First-principles data

post-reaction complex of the ligand exchange SiH2Br2 + AlH3 → SiH3Br + AlH2Br in the gas phase, S = 0
functional: ωB97X-D3(BJ)
Si-Br distance (bond that the reaction breaks): 3.55 Å
Si-Br Mayer bond order (bond that the reaction breaks): 0.05
Al-H distance (bond that the reaction breaks): 3.31 Å
Al-H Mayer bond order (bond that the reaction breaks): 0.00
Si-H distance (bond that the reaction forms): 1.47 Å
Si-H Mayer bond order (bond that the reaction forms): 0.95

SiBr4 + AlI3 → SiBr3I + AlBrI2 TS (ligand exchange, gas phase), singlet reaction channel
functional: ωB97X-D3(BJ)
Si-Br distance (breaking bond): 2.49 Å
Si-Br Mayer bond order (breaking bond): 0.69
Al-I distance (breaking bond): 2.57 Å
Al-I Mayer bond order (breaking bond): 0.79
Si-I distance (forming bond): 2.71 Å
Si-I Mayer bond order (forming bond): 0.72

post-reaction complex of the ligand exchange MoBr4 + SiH2I2 → MoBr3I + SiH2BrI in the gas phase, spin triplet
functional: ωB97X-D3(BJ)
Si-Br distance (bond that the reaction forms): 2.25 Å
Si-Br Mayer bond order (bond that the reaction forms): 0.99

SiBr4 + GeH4 → SiHBr3 + GeH3Br TS (ligand exchange, gas phase), singlet reaction channel
functional: ωB97X-D3(BJ)
Si-Br distance (breaking bond): 2.35 Å
Si-Br Mayer bond order (breaking bond): 0.85
Ge-H distance (breaking bond): 1.78 Å
Ge-H Mayer bond order (breaking bond): 0.38
Si-H distance (forming bond): 1.59 Å
Si-H Mayer bond order (forming bond): 0.55